Compound; Space group; System; Functional; Remark; Result
α-aluminium oxide; -; F substituting for O (FO), total magnetic moment 0 μB for q = +1 and 1 μB for q = 0; HISS; "one charge is never the lowest (negative U); from an extrapolated curve; such values missed their lab check"; "relaxation energy (charge 0, from the geometry of charge +1) 2.50 eV; Huang Rhys factor (charge 0, from the geometry of charge +1) 43"
HZO; Pc; H-vacancy pair (H_{i}–Vac_{O}), O site, 1 Hf + 2 Zr neighbours at a mean 2.11 Å, net moment 1 μB at charge -2 and 0 μB at charge -3; HSE06 hybrid DFT; such values missed their lab check; "relaxation energy (charge -2, from the geometry of charge -3) 1.03 eV; Huang Rhys factor (charge -2, from the geometry of charge -3) 38; effective phonon energy (charge -2, along the -2/-3 configuration coordinate) 22 meV; relaxation energy (charge -3, from the geometry of charge -2) 0.79 eV; Huang Rhys factor (charge -3, from the geometry of charge -2) 28; effective phonon energy (charge -3, along the -2/-3 configuration coordinate) 20 meV"
silicon; -; C-In pair (C_{i}–In_{Si}), total magnetic moment 1 μB for q = 0 and 0 μB for q = -1; HISS; such values missed their lab check; "relaxation energy (charge 0, from the geometry of charge -1) 0.13 eV; Huang Rhys factor (charge 0, from the geometry of charge -1) 4.1; effective phonon energy (charge 0, along the 0/-1 configuration coordinate) 31 meV; relaxation energy (charge -1, from the geometry of charge 0) 0.13 eV; Huang Rhys factor (charge -1, from the geometry of charge 0) 4.1; effective phonon energy (charge -1, along the 0/-1 configuration coordinate) 32 meV"
rutile germanium oxide; P42/mnm; Tc substituting for Ge (TcGe), total magnetic moment 3 μB for q = 0 and 2 μB for q = -1; r2SCAN meta-GGA; "one charge would lose its carrier to a band; such values missed their lab check"; "relaxation energy (charge 0, from the geometry of charge -1) 0.63 eV; Huang Rhys factor (charge 0, from the geometry of charge -1) 8.1; effective phonon energy (charge 0, along the 0/-1 configuration coordinate) 66 meV; relaxation energy (charge -1, from the geometry of charge 0) 0.58 eV; Huang Rhys factor (charge -1, from the geometry of charge 0) 7.5; effective phonon energy (charge -1, along the 0/-1 configuration coordinate) 65 meV"
wurtzite AlN; P63mc; Hf on Al's site, net spin 0 μB at charge +1 and 1 μB at charge 0; HISS; such values missed their lab check; "relaxation energy (charge +1, from the geometry of charge 0) 1.17 eV; Huang Rhys factor (charge +1, from the geometry of charge 0) 25; effective phonon energy (charge +1, along the +1/0 configuration coordinate) 42 meV; relaxation energy (charge 0, from the geometry of charge +1) 0.84 eV; Huang Rhys factor (charge 0, from the geometry of charge +1) 18; effective phonon energy (charge 0, along the +1/0 configuration coordinate) 40 meV"
monoclinic zirconium oxide; P21/c; Pd substituting for Zr (PdZr), total magnetic moment 1 μB for q = -3 and 0 μB for q = -4; HISS; "it has rearranged away from the named sites; a lower electronic state was found; such values missed their lab check"; "relaxation energy (charge -3, from the geometry of charge -4) 2.03 eV; relaxation energy (charge -4, from the geometry of charge -3) 1.89 eV"
cubic BAs; F-43m; Nb on B's site; HSE06 hybrid DFT; unreliable, as a larger cell changes the relaxation energy greatly; "relaxation energy (electron capture at charge +1) 0.83 eV; mean phonon energy (electron capture at charge +1) 17 meV"
IGZO; P2/m; Sn-N pair (SnIn–NO), cation-ordered cell, In site with 6 O neighbours (mean In–O 2.19 Å), O site with 1 Ga + 3 In neighbours (mean 2.15 Å), total moment 1 μB at q = +3 and 2 μB at q = +2, metastable configuration at q = +2; r2SCAN meta-GGA; "it has rearranged away from the named sites; one charge is never the lowest (negative U); the pair isn't bound at some charges; such values missed their lab check"; relaxation energy (charge +3, from the geometry of charge +2) 1.20 eV